DFT results

LAK ΔSCF on r2SCAN geometries run on monoclinic HfO2(010) between TiN(001) electrodes, Ti atom (bonded to 1 O at 2.04 Å, 1 C at 2.07 Å and 4 N at 2.08 to 2.26 Å; bonded to the added C; in the electrode's outer plane) at C on N's site (in the electrode's outer plane) in a stack (remark: atoms' shifts narrowly missed their lab check; one small model of the interface; the stack has a lower, rebuilt form) finished: XPS binding-energy shift of Ti 2p from the same atom's defect-free value = -0.07 eV
PBEsol ΔSCF on r2SCAN geometries run on baddeleyite-type HfO₂, Tiᵢ, charge 0, atom: Ti with 6 O at 2.05 to 2.62 Å and 3 Hf at 2.49 to 2.84 Å, part of the defect (remark: such values missed their lab check, which had only other elements; the ground state's spin is unsure; less sure, as charge may have moved towards the hole) finished: Ti 2p BE shift referenced to the titanium-on-hafnium defect with charge 0 = -4.84 eV
PBEsol ΔSCF on r2SCAN geometries run on HfSiO4 (I41/amd), Al on Si's site next to Ti on Hf's site, charge -1, atom: Ti with 8 O at 1.89 to 2.29 Å, part of the defect (remark: such values missed their lab check, which had only other elements) finished: Ti 2p BE shift referenced to the titanium-on-hafnium defect with charge 0 = -0.48 eV